First-principles data

Task: estimate the r2SCAN+SOC result for AuNb3 (Pm-3n) (+3% biaxial strain in the (111) plane, other dimensions held).
Answer: calculated energy gap 0.00 eV
When unstrained AuNb3 (A15, Pm-3n) is measured, the band gap is 0 eV (a metal, no gap).

Task: estimate the HSE result for NTi (+2% biaxial strain in the (111) plane).
Answer: calculated energy gap 0.00 eV
In experiments on unstrained NTi (rock-salt (B1), Fm-3m), the band gap is 0 eV (a metal, no gap).

Task: estimate the r²SCAN result for Al5As5In2Sb2 (R3m).
Answer: calculated energy gap 0.89 eV

Q: What does r2SCANh give for Zn2SiO4-V (Imma)?
A: The calculated energy gap is 3.94 eV.
Experiment gives Zn2SiO4 (willemite, R-3) a band gap of 5.4 eV.

Q: What does r2SCAN+SOC give for Cu2SbSn (R3m)?
A: The calculated energy gap is 0.00 eV.

Q: What does HSE give for ordered Cd0.75Zn0.25Se (Amm2)?
A: The calculated energy gap is 1.55 eV.

Task: estimate the HSE result for AgGeSb (P63mc).
Answer: calculated energy gap 0.00 eV

Task: estimate the HSE result for HfO10Ta2W (P4mm).
Answer: calculated energy gap 3.01 eV